Calculated properties

Task: estimate the r2SCAN meta-GGA result for Ca$_{3}$PdIn$_{3}$Sn$_{2}$ [P$\bar{6}$2m, #189].
Answer: average volume per atom 25.3 A^3/atom

Task: estimate the r2SCAN meta-GGA result for La$_{5}$Ni$_{2}$Te [I4/mcm, #140].
Answer: average volume per atom 28.4 A^3/atom

Task: estimate the r2SCAN meta-GGA result for Mn$_{2}$CuZn$_{6}$ [P6/mmm, #191].
Answer: average volume per atom 13.9 A^3/atom

Task: estimate the r2SCAN meta-GGA result for Pr$_{3}$Ir$_{4}$Ge$_{13}$ [Pm$\bar{3}$n, #223].
Answer: average volume per atom 18.9 A^3/atom

Task: estimate the r²SCAN+U+rVV10 result for (NH$_{4}$)$_{2}$VOF$_{4}$·H$_{2}$O [P2$_{1}$/c, #14].
Answer: average volume per atom 8.4 A^3/atom

Q: What does r2SCAN meta-GGA give for CeEuPt$_{2}$Ge$_{4}$ [Amm2, #38]?
A: The average volume per atom is 20.8 A^3/atom.

Q: What does r²SCAN+rVV10 give for Hg$_{2}$Sn$_{3}$S$_{8}$ [C2/m, #12]?
A: The average volume per atom is 23.1 A^3/atom.

Q: What does r2SCAN meta-GGA give for Ba$_{4}$Pd$_{2}$Si$_{21}$ [Ama2, #40]?
A: The average volume per atom is 20.8 A^3/atom.

Q: What does r2SCAN meta-GGA give for Ta$_{5}$VSn$_{2}$ [P$\bar{4}$m2, #115]?
A: The average volume per atom is 18.1 A^3/atom.

Q: What does r2SCAN meta-GGA give for Sr$_{2}$NiCuP$_{2}$ [P$\bar{6}$m2, #187]?
A: The average volume per atom is 20.2 A^3/atom.

Task: estimate the r2SCAN meta-GGA result for Sc4Pd2AgIn [R-3m].
Answer: average volume per atom 19.5 A^3/atom

Task: estimate the r2SCAN meta-GGA result for CeYO$_{2}$Te [I4mm, #107].
Answer: average volume per atom 20.4 A^3/atom

Q: What does r2SCAN meta-GGA give for Mn$_{3}$Pd$_{4}$Ga [I4/mmm, #139]?
A: The average volume per atom is 14.7 A^3/atom.

Task: estimate the r2SCAN meta-GGA result for ScZrZn$_{2}$Ga$_{2}$ [P$\bar{3}$m1, #164].
Answer: average volume per atom 17.1 A^3/atom

Q: What does r²SCAN+rVV10 give for NaCuUTe$_{3}$ [Cmcm, #63]?
A: The average volume per atom is 29.1 A^3/atom.

Task: estimate the r²SCAN+U result for SrNiIrO6 [P312].
Answer: average volume per atom 13.1 A^3/atom